Simulation summary

Within transition-state theory on HSE06-D3(BJ)//r²SCAN+rVV10, the reaction H2 → H* + H* (opening one of the surface's Si-Si bonds) on Si(100)-2×1:H, with a single H on every dimer atom (1.18 nm² slab cell, gas phase at 10 Pa) (remark: r2SCAN+rVV10 missed its lab check on barriers) is found to have a Arrhenius activation energy of the reaction from the adsorbed state (250 °C) of 2.45 eV, a log10 of the rate constant of the reaction from the adsorbed state in s⁻¹ (250 °C) of -13.0, a log10 of the reverse rate constant in s⁻¹ (250 °C) of -11.9 and a log10 of the reaction probability per collision (250 °C) of -25.5. S-decorated O vacancy near the interface of amorphous Al$_{2}$O$_{3}$ on amorphous InGaZnO$_{4}$ (distance from interface 1 into the amorphous Al$_{2}$O$_{3}$: 1.2 Å) was studied in DFT-r2SCAN (remark: one site in one model; includes a wider rearrangement of the stack; not checked against measurements), where its binding energy (positive if bound) relative to a free S atom (charge +1 before and after) equals 2.59 eV and its binding energy (positive if bound) relative to a free S atom (charge 0 before and after) equals 4.04 eV. Within transition-state theory on optB88-vdW//r²SCAN+rVV10, the reaction [C4H10O3Si]H* + HfCl4 → [C4H10O3Si]HfCl3* + HCl at a full inhibitor layer of butyltrihydroxysilane (bound by Si(nBu)(OH)3 → SiC4H11O3* + ½ H2; 5.4 per nm²), less one molecule per cell, on clean W(110) (1.48 nm² slab cell, gas phase at 10 Pa) (remark: not checked against measurements; from a constrained structure, not a true saddle; the reference layer relaxed to a lower form; the separated products may be too high; with estimated vibrations) is found to have a log10 of the net rate per site in s⁻¹, ignoring competing reactions (150 °C) of -3.2, a log10 of the net rate per site in s⁻¹, ignoring competing reactions (250 °C) of -2.8 and a log10 of the net rate per site in s⁻¹, ignoring competing reactions (350 °C) of -2.6. Within DFT-r2SCAN, an In atom (bonded to 5 O; to 6 O without the defect; 2.63 Å from the defect) at an O vacancy (charge +2; the missing O was bonded to 2 In and 2 Ga; nearest metals Ga at 2.2 Å, In at 2.6 Å, In at 2.7 Å, Ga at 2.7 Å and Ga at 3.4 Å) in indium gallium oxide (amorphous, 2 In per 1 Ga) (remark: not checked against measurements; a learned potential made the glass; without the cell's charged background, about 0.2 eV higher per unit of positive charge; with the core hole its sign may differ) is found to have an initial-state In 1s binding-energy shift (relative to its element's mean in the defect-free film) of 0.23 eV and an initial-state In 1s binding-energy shift (relative to the same atom without the defect) of 0.20 eV. Within r²SCAN ΔSCF on r²SCAN+rVV10 geometries, an F atom (in F4Mo; bonded to Mo; accepting an H bond from O; one of 4 alike) of the adsorbed product of the step O-H* + O-MoF5* → (O)2MoF4* + HF (earlier: MoF6 binds at O-H and loses F as HF) on hydroxylated α-Al2O3(0001), with 15.3 bridging OH per nm² (coverage 0.73 per nm²) (remark: not checked against measurements; the product may have lower forms) is found to have a core-level F 1s binding-energy shift (relative to F bonded to Mo in gaseous MoF6) of -4.91 eV, an initial-state part of the F 1s shift (relative to F bonded to Mo in gaseous MoF6) of -3.81 eV and a final-state (screening) part of the F 1s shift (relative to F bonded to Mo in gaseous MoF6) of -1.10 eV. a freestanding HfO$_{2}$ membrane with (001) faces and 6 cation layers, derived from the polar oIII polymorph (Pca2_1) (1 adsorbed H$_{2}$O per face in a 26 Å² cell, negative face given 1 H⁺ taken from the positive face, polar direction c) was studied in PBEsol on r²SCAN+rVV10 geometries (remark: not checked against measurements; sensitive to the arrangement of H), where its vacuum level at the polarization's positive face minus that at its negative face equals 1.25 eV. the reaction Ru(dmbd)(CO)3* + O* → Ru(CH3C(CH)C(CH2)CH3)(CO)3* + OH* on Ru(0001) (dmbd: 2,3-dimethylbutadiene) was studied in r²SCAN+rVV10//rev-vdW-DF2 (remark: this method puts whole depositions too far uphill; a ligand is bound by another atom than usual), where its reaction energy (each species adsorbed separately) equals 0.40 eV. the reaction Al(CH3)2* → Al(CH3)* + CH3* on Al/Ni-terminated NiAl(110) precovered with 6.4 CH per nm² (lateral cell area: 0.94 nm²) was studied in optB88-vdW//rev-vdW-DF2 (remark: the same calculation in rev-vdW-DF2 missed its lab check on clean surfaces' barriers; the layer has a lower arrangement that the search missed), where its activation barrier from the adsorbed reactant equals 0.47 eV and its energy of the transition state less that on the clean surface, both relative to the gas equals -0.28 eV. Within r²SCAN-D4/SMD//B3LYP-D4, Si–O bond scission by water in the aqueous phase for silicon oxynitride modeled as the SiF$_{3}$-OSi(NH$_{2}$)$_{3}$ cluster (model with 3 extra explicit waters, reacting associatively in pure water) (remark: this method missed its lab check; a lower path may exist) is found to have a Gibbs energy barrier at 25 °C (largest rise from the reactants or any minimum reached first) of 53.2 kJ/mol and a log10 of the Eyring rate per bond in s⁻¹ (25 °C, in pure water) of 3.5. H_i in a-In-Ga-Zn-O (In:Ga:Zn = 2:1:2) (sample mean) was studied in HISS (remark: a learned potential made the glass; the activation energy is too high, to judge by measurements), where its long-range migration barrier from the deepest site (charge +1) equals 1.46 eV. Within r²SCAN + T-matrix and Boltzmann transport, $\mathrm{Cr_{Ga}}$ in wurtzite GaN (orientation-averaged, defect charge +1, spin moment 2 μ$_{B}$, concentration 1·10²⁰ cm⁻³, neglecting scattering by free electrons and holes) (remark: this method missed its lab check on dopants that give free carriers; the defect's scattering is probably a little low; leaves out scattering by the defect's spin or reorientation; the change in the bonds probably reaches beyond the atoms calculated) is found to have a lattice thermal conductivity at 300 K (free paths limited by boundaries to 20 nm) of 19.4 W/(m K), a lattice thermal conductivity at 300 K (free paths limited by boundaries to 100 nm) of 50.5 W/(m K) and a lattice thermal conductivity at 300 K (free paths limited by boundaries to 1000 nm) of 111 W/(m K). Pca2₁ ZrO$_{2}$ with 6.25% Ga on cation sites, compensated by vacancies on 1.56% of O sites ((001) epitaxial film, 0% biaxial strain, alloy modeled by one Zr$_{30}$Ga$_{2}$O$_{63}$ SQS) was studied in r²SCAN+rVV10, where its density equals 5.975 g/cm³ and its effective polar phonon frequency equals 280 cm-1. Within ωB97M-V//ωB97X-D3(BJ), gaseous TaF4(OtBu) (name: (tert-butoxo)tetrafluorotantalum) is found to have a Ta 5d share of the extra electron's orbital in the relaxed anion of 63 %, a Ta 6s share of the extra electron's orbital in the relaxed anion of 13 %, a F 2p share of the extra electron's orbital in the relaxed anion of 9 %, a share of the extra electron's orbital in the relaxed anion that lies outside the free atoms' occupied shells of 7 % and a root-mean-square radius of the extra electron's orbital in the relaxed anion of 1.6 Å. The reaction N2H4(g) → N2H3* + H* (dissociative adsorption; N2H3 goes to the Al atom and H to the N atom) at two bonded surface atoms (bare Al and bare N) on clean AlN (10$\bar{1}$0) (lateral cell area of 1.23 nm²) was studied in rev-vdW-DF2//r²SCAN+rVV10 (remark: r2SCAN+rVV10 missed its lab check on barriers), where its activation barrier (from the adsorbed state) equals 0.50 eV, its transition-state energy (relative to the separated reactants) equals -2.04 eV and its reverse barrier equals 1.42 eV. GaN (wurtzite), La content 16.7% of cation sites ((0001) thin film under +1% biaxial strain, one quasirandom Ga$_{40}$La$_{8}$N$_{48}$ supercell, monodomain state) was studied in DFT-r2SCAN (remark: not checked against measurements), where its piezoelectric constant e33 equals 0.98 C/m², its piezoelectric constant e31 equals -0.41 C/m², its piezoelectric constant e15 equals -0.37 C/m² and its piezoelectric constant e31,f of a clamped film equals -0.75 C/m². $\mathrm{Mg_{Al}}$ in zinc blende AlP (F$\bar{4}$3m) (in the q = -1 charge state) was studied in DFT-r2SCAN, where its distance from Mg to P (the 4 nearest P) equals 2.48 Å and its stretching force constant between Mg and P (the 4 nearest P) equals 5.0 eV/Å². Within HSE06 on r²SCAN geometries, an O atom (bonded to 2 In, 1 Ga and 1 Zn; 2.77 Å from the defect) at an O vacancy holding one H (charge -1; as H on metal; the missing O was bonded to 2 In and 1 Ga; nearest metals Ga at 2.1 Å, Ga at 2.3 Å, In at 2.6 Å, In at 2.8 Å and In at 3.5 Å) in InGaZnO$_{4}$ (amorphous) (remark: such values missed their lab check; a learned potential made the glass; it may ionize in a larger cell; metals trap two of the electrons, and in HSE06 such forms are almost never as stable as charge +1) is found to have a quadrupole coupling C_Q of ¹⁷O of 5.55 MHz. Within binary-encounter-Bethe (BEB) theory on Hartree-Fock orbitals with an ωB97M-V threshold, gaseous RhH3 (name: rhodium trihydride) (remark: not checked against measurements; Hartree-Fock's electronic state may differ from DFT's) is found to have an electron-impact ionization rate coefficient (Maxwellian electrons, kT = 2 eV) of 2.4e-16 m³/s, an electron-impact ionization rate coefficient (Maxwellian electrons, kT = 3 eV) of 1.9e-15 m³/s, an electron-impact ionization rate coefficient (Maxwellian electrons, kT = 5 eV) of 1.2e-14 m³/s and an electron-impact ionization rate coefficient (Maxwellian electrons, kT = 10 eV) of 5.7e-14 m³/s. L12 LaPd3 (Pm-3m) (r2SCAN structure) was studied in HSE06 + Boltzmann transport with a constant mean free path (remark: not checked against measurements), where its transverse orbital magnetoresistance Δρ/ρ (averaged over three axes, with field times mean free path at 100 T nm) equals 0.17 %, its transverse orbital magnetoresistance Δρ/ρ (averaged over three axes, with field times mean free path at 1000 T nm) equals 12 %, its longitudinal orbital magnetoresistance Δρ/ρ (averaged over three axes, with field times mean free path at 100 T nm) equals 0.23 % and its longitudinal orbital magnetoresistance Δρ/ρ (averaged over three axes, with field times mean free path at 1000 T nm) equals 14 %. aqueous Si-N bond rupture in the Si(OSiH$_{3}$)(NH$_{2}$)$_{2}$-NHSiH$_{3}$ cluster model of Si oxynitride with HF as the etching species (3 extra explicit H2O, [etchant] = 1 M, associative pathway) was studied in ωB97M-V/SMD//B3LYP-D4 (remark: this method missed its lab check; probably overstates the barrier, as another protonated group would leave first; ωB97M-V's Si-N barriers are far below those from measured etch rates), where its gas-phase electronic part of the Gibbs energy barrier at 25 °C equals 102.6 kJ/mol, its continuum solvation part of the Gibbs energy barrier at 25 °C equals -23.6 kJ/mol, its zero-point part of the Gibbs energy barrier at 25 °C equals -7.7 kJ/mol, its thermal enthalpy part of the Gibbs energy barrier at 25 °C equals 0.2 kJ/mol and its entropic (-TΔS) part of the Gibbs energy barrier at 25 °C equals -3.0 kJ/mol. B substitutionals on Si sites at the (131) TB in C54 TiSi$_{2}$ (1.37 solute atoms per nm², with a the shortest axis and c the longest) was studied in DFT-PBEsol (remark: not checked against measurements), where its segregation energy from the same sort of site in bulk TiSi2 (negative if bound) (most stable site) equals -0.85 eV. Within r²SCAN-D4//ωB97X-D3(BJ), gaseous SnMe2Et (name: ethyldimethyltin) (remark: not checked against measurements) is found to have a vertical ionization energy of 7.11 eV, an adiabatic ionization energy of 6.32 eV, a vertical electron affinity of 0.84 eV, an adiabatic electron affinity of 1.53 eV and an anion vertical detachment energy of 1.87 eV. CCHCHC* → CCHCC* + H* on Rh(211) was studied in r²SCAN+rVV10//rev-vdW-DF2 (remark: the same calculation in rev-vdW-DF2 missed its lab check; the slab's lower magnetic state isn't used), where its activation barrier from the adsorbed reactant equals 1.22 eV. Within rev-vdW-DF2//r²SCAN+rVV10, SiH3(NiPr2) adsorbed on bare β-Ga2O3(010) (coverage 0.73 per nm², intact) (remark: not checked against measurements; partly dissociated, with a bond stretched by over 18%; the surface is metastable, as it has a lower form; at best metastable, as a reacted form is lower in r2SCAN+rVV10) is found to have an adsorption energy (negative if bound) of -1.51 eV. Within PBEsol ΔSCF on r²SCAN+rVV10 geometries, a C atom (in C4H8O; bonded to 3 H and C) of reacted butanal (inserted into a surface Si-O bond) on amorphous SiO2 with 4.1 OH per nm² (coverage 0.69 per nm²) (remark: not checked against measurements; one small patch, and a learned potential made the glass; the surface is metastable, as it has a lower form; other products may be lower) is found to have a core-level C 1s binding-energy shift (relative to C bonded to 3 H and C in gaseous butanal) of -0.59 eV. I adatom on the Si-terminated (10$\bar{1}$2) surface of NbSi$_{2}$ was studied in r²SCAN+rVV10//rev-vdW-DF2 (remark: the same calculation in rev-vdW-DF2 missed its lab check on binding energies), where its harmonic free energy of adsorption at 10 Pa (200 °C) equals -1.89 eV, its harmonic free energy of adsorption at 10 Pa (300 °C) equals -1.68 eV and its harmonic free energy of adsorption at 10 Pa (400 °C) equals -1.48 eV. wz-AlN:Li,Ti with 2.08% Li and 4.17% Ti as percentages of all cation sites (zero stress, one Al$_{45}$Ti$_{2}$LiN$_{48}$ special quasirandom structure (SQS), single-domain) was studied in DFT-HSE06 (remark: not checked against measurements), where its elastic constant C11 equals 387 GPa, its elastic constant C12 equals 140 GPa, its elastic constant C13 equals 113 GPa, its elastic constant C33 equals 345 GPa and its elastic constant C44 equals 118 GPa. CH$_{3}$OH(ads) → CH$_{3}$O(ads) + H(ads) on Al$_{3}$Sc(111) with mixed Al/Sc termination was studied in rev-vdW-DF2, where its O-H distance in the transition state (breaking bond) equals 1.33 Å, its magnitude of the transition state's imaginary frequency (rigid slab) equals 1252 cm-1, its net Bader charge on the adsorbate in the transition state equals -0.73 e and its zero-point correction to the forward barrier equals -0.20 eV. Within r²SCAN-D4//PBE0-D3(BJ), the gas-phase reaction HfCl3(StBu) → HfCl3(SH) + Me2C=CH2 (remark: not checked against measurements) is found to have an activation enthalpy at 298 K (one step) of 143.8 kJ/mol. A vacancy of B next to a vacancy of N in BN (F-43m) (charge +2, spin 1, about C3v symmetry) was studied in DFT-HSE06, where its net spin on all the B atoms equals -0.04 electrons and its net spin on all the N atoms equals 2.04 electrons. Within scalar-relativistic r²SCAN, a neutral Au atom interacting with a neutral Bi atom in vacuum (sign convention: + for a positive Bi end, state: lowest found) is found to have a dipole moment (1 Å apart) of 2.24 D, a dipole moment (1.1 Å apart) of 1.59 D, a dipole moment (1.2 Å apart) of 0.82 D, a dipole moment (1.3 Å apart) of 1.03 D, a dipole moment (1.4 Å apart) of 0.62 D and a dipole moment (1.5 Å apart) of 0.30 D. Within DFT-r2SCAN, an O atom (bonded to 2 In, 1 Ga and 1 Zn; 2.48 Å from the defect) at interstitial H (charge -1; as H on metal; nearest metals In at 1.8 Å, Zn at 1.9 Å, Ga at 2.7 Å, In at 2.9 Å and In at 3.3 Å) in amorphous 3:1:1 indium-gallium-zinc oxide (remark: such values missed their lab check; a learned potential made the glass; usually not the lowest form at this charge) is found to have a quadrupole coupling C_Q of ¹⁷O of -3.47 MHz and a field-gradient asymmetry η of 0.47.